{"formula": "Hf4ZrS6Se4", "sg": "P3m1, trigonal", "case": "external pressure of 0.5 GPa", "xc": "r²SCAN", "me* [m0]": 0.61}